Q: What does PBE give for Sr2CrMoO8 (I-4m2, #119) (remark: doubtful)?
A: The average electron effective mass is 2.04 m_e.

Q: What does PBE give for Sc2AlGaSb4 (P3m1, #156) (remark: doubtful)?
A: The average electron effective mass is 1.05 m_e.